| Formula | Symmetry | Case | Functional | Remark | Result |
|---|---|---|---|---|---|
| Al8 Co3 Ir5 | Amm2 | - | DFT (LDA) | - | electronic density of states near the Fermi level (within about 0.4 eV) 0.298 states/eV per atom |
| matlockite-type BaFCl | P4/nmm | (100) surface, 6.5 Å film | DFT-PBEsol | - | surface formation energy 0.49 J/m² |
| Cd3 Th1 | P6_3/mmc | - | DFT-PBEsol | - | elastic constant C33 128.8 GPa; elastic constant C44 28.43 GPa; Poisson's ratio ν_H in the Hill approximation 0.384; speed of sound (longitudinal, polycrystalline) 3.252 km/s; transverse wave speed c_T in a polycrystalline solid 1.410 km/s; θ_D from the mean sound velocity 164.5 K |
| Li2GeO3 | Cmc21 | (100) surface, 14.4 Å film | HSE06@PBE | - | VBM depth below vacuum 7.58 eV |
| NbCrN | P4/nmm | Mn substituting for Cr, 1 in 8 | DFT-PBE | doubtful | energy of substitution 0.19 eV |
| C2 Ge1 Si2 Sn1 | P3m1 | neutral missing carbon atom (VC) (next to 1 Si), 24-atom simulation cell | DFT-PBEsol | - | electronic density of states near the Fermi level (within about 0.4 eV) 0.256 states/eV per atom |
| Au1 Cu1 Ni4 Sn2 | R-3m | - | MACE-MPA-0 (machine-learned potential) | - | Hill-averaged shear modulus G_H 26.57 GPa; E_VRH 75.38 GPa; elastic constant C11 238.5 GPa; elastic constant C12 125.9 GPa; elastic constant C13 106.5 GPa; elastic constant C33 233.7 GPa |
| Bi1 Sb3 Se2 Te4 | - | neutral missing selenium atom (VSe) (next to 1 Bi and 5 Sb) in a sheet, 20-atom simulation cell | PBE+D3 | - | EA 4.07 eV |